Simulation summary

SiO$_2$(101) (α-cristobalite, 4.9 single silanols/nm²), reaction O-BBr2* + H2O → O-BBr(OH)* + HBr (co-reactant's ligand exchange; following O-H* + BBr3 → O-BBr2* + HBr; the grafted B is bonded to one O of the surface), simulation box cross-sectional area: 1.63 nm2
functional: RPBE//r²SCAN+rVV10
remark: not checked against measurements
reactant adsorption energy (negative if bound): -0.49 eV
reaction energy after byproduct desorption, relative to the separated reactants: -0.60 eV
ΔE$_{rxn}$ (separated reactants → separated products, best site found): -0.67 eV
ΔE (separated reactants → adsorbed products, before desorption): -0.73 eV
E$_{des}$ of the gas-phase product: 0.13 eV

hydrolytic cleavage of the Si–N bond of SiF$_2$-NH in the cyclic silicon nitride cluster SiF$_2$NH(SiH$_2$NH)$_3$ by aqueous acid (H$_3$O⁺), 3 extra explicit H2O, [etchant] = 1 M, associative alternative to the lowest pathway found
functional: LC-ωPBE-D3(BJ)/SMD//B3LYP-D4
remark: this method missed its lab check; a structure keeps a stray imaginary mode; ωB97M-V's Si-N barriers are far below those from measured etch rates
Gibbs free energy barrier at 25 °C (largest rise from the reactants or any preceding minimum): 55.8 kJ/mol

hydroxylated m-HfO$_2$(-111) surface with terminal OH, bridging OH and H$_2$O coverages of 2.3, 2.3 and 2.3 nm⁻², C atom (bonded to 3 H and C) of intact adsorbed acetic acid, θ = 0.76 nm⁻²
functional: PBEsol ΔSCF on r²SCAN+rVV10 geometries
remark: not checked against measurements; at best metastable, as a reacted form is lower
C 1s core-level shift with respect to C bound to 3 H and another C in gaseous AcOH: -0.76 eV

bare RuAl(110), ordered monolayer of the thiol C12H10S (R-SH → RS* + ½ H2, R = biphenyl-4-yl), 3.19 molecules per nm², 2 per cell
functional: r²SCAN+rVV10 on rev-vdW-DF2 geometries
remark: not checked against measurements; r2SCAN+rVV10's magnetism here may be an artefact
Φ$_{bare}$: 4.81 eV